Simulation summary

r²SCAN predicts that Ag3Sn in Pmmn (D0a, b < c < a, uniaxial tension along [001], other stresses relaxed) has a bond length d of the most stretched Ag–Ag pair at a tensile strain of 0% of 3.049 Å, a bond length d of the most stretched Ag–Ag pair at a tensile strain of 1% of 3.075 Å, a bond length d of the most stretched Ag–Ag pair at a tensile strain of 2.5% of 3.120 Å, a bond length d of the most stretched Ag–Ag pair at a tensile strain of 5% of 3.200 Å, a bond length d of the most stretched Ag–Ag pair at a tensile strain of 7.5% of 3.288 Å and a bond length d of the most stretched Ag–Ag pair at a tensile strain of 10% of 3.384 Å.